Simulation summary

## Ti3Mo (Immm)
v2-sregTM results
calculated band gap: 0.00 eV

## S (P21/c), at 3 GPa
HSE06+D3 results
calculated band gap: 3.02 eV
lab value: S (native sulfur, Fddd) at ambient pressure: band gap 2.6 eV (approximate)

## WO3 (P-42_1m), +0.5% biaxial strain in the (110) plane
GGA-PBEsol results
calculated band gap: 1.02 eV
lab value: unstrained WO3 (P21/c): band gap 2.7 eV (indirect)

## ScMnCl5 (C2/c), spins up-up-down-down
HSEsol results
calculated band gap: 4.45 eV

## C4H8I4Sn (P-42_1c), at 6 GPa
DD-RSH-CAM results
calculated band gap: 4.82 eV

## Ga4TeSe5 (C2), on the lattice of Sc4TeSe5
GGA-PBEsol results
calculated band gap: 0.00 eV

## Pb3Sn2CdS6 (C2/m)
r²SCAN results
calculated band gap: 0.38 eV

## MgSnP2O8 (C2/m), +0.5% biaxial strain in the (010) plane
HSE06 results
calculated band gap: 4.91 eV

## Cr3Rh13 (Amm2), at 4 GPa
GGA-PBEsol results
calculated band gap: 0.00 eV

## CO2 (P4_2/mnm), at 2 GPa
rSCAN results
calculated band gap: 7.30 eV

## K4Sn4As2BiSb (I4mm)
HSE06 results
calculated band gap: 0.00 eV

## Ti2ZrSnS8 (P2/m)
evGW0@r2SCAN results
calculated band gap: 1.20 eV

## BaNi2Si (P6_3/mmc)
PBEsol+DMFT results
calculated band gap: 0.00 eV

## C10H12N2O8S2 (P-1), at 1.5 GPa
LDA results
calculated band gap: 3.30 eV

## MgSn5O6 (P4mm), +2% biaxial strain in the (001) plane
HSE06@PBE results
calculated band gap: 1.25 eV

## ZrCrIr6 (P4/mmm)
HSE06 results
calculated band gap: 0.00 eV

## Rh2ZnCoBi8 (I4/mmm)
HSE03 results
calculated band gap: 0.00 eV

## Sr2MgH6 (P-3m1), +2% uniaxial strain along [11-20]
HSE06 results
calculated band gap: 3.60 eV

## Cu5AgP (P4/mmm)
SOGGA results
calculated band gap: 0.00 eV

## NaLaTi2O6 (P4/mmm), at 7.5 GPa
B3LYP results
calculated band gap: 3.83 eV

## WNi7 (I4/mmm), on the lattice of WPd7
GGA-PBEsol results
calculated band gap: 0.00 eV

## Cu3AgTiTe4 (I222)
HSE06 results
calculated band gap: 1.53 eV

## CrCl2 (P2_1)
HISS results
calculated band gap: 4.91 eV

## Mn3Sn (Pm-3n)
GGA-PBEsol results
remark: not the ground state
calculated band gap: 0.00 eV
lab value: Mn3Sn (P63/mmc): band gap 0 eV (a metal, no gap)